First-principles data

WMo4S4Se6 (Cm) by MACE-MPA-0+D3(BJ) (machine-learned potential) -> polycrystalline shear modulus in the Voigt-Reuss-Hill approximation 39.70 GPa, VRH-averaged elastic modulus E 99.28 GPa, Poisson's ratio (Voigt–Reuss–Hill average) 0.250
Fe5Sn (C2/m) by PET-OMat-S (machine-learned potential) -> polycrystalline shear modulus in the Voigt-Reuss-Hill approximation 67.18 GPa, VRH-averaged elastic modulus E 172.2 GPa, Poisson's ratio (Voigt–Reuss–Hill average) 0.282, longitudinal sound speed in the polycrystalline material 5.122 km s⁻¹, polycrystalline shear wave velocity 2.824 km s⁻¹, Debye characteristic temperature from elastic data 397.7 K
LiSrAs (Pnma) by r2SCAN -> polycrystalline shear modulus in the Voigt-Reuss-Hill approximation 29.39 GPa, VRH-averaged elastic modulus E 71.50 GPa, Poisson's ratio (Voigt–Reuss–Hill average) 0.216, longitudinal sound speed in the polycrystalline material 4.490 km s⁻¹, polycrystalline shear wave velocity 2.702 km s⁻¹, Debye characteristic temperature from elastic data 311.5 K
Sc4CS3 (Cmmm) by PET-OMAD-S (machine-learned potential) -> polycrystalline shear modulus in the Voigt-Reuss-Hill approximation 74.04 GPa, VRH-averaged elastic modulus E 180.6 GPa, Poisson's ratio (Voigt–Reuss–Hill average) 0.220, longitudinal sound speed in the polycrystalline material 7.414 km s⁻¹, polycrystalline shear wave velocity 4.445 km s⁻¹, Debye characteristic temperature from elastic data 581.6 K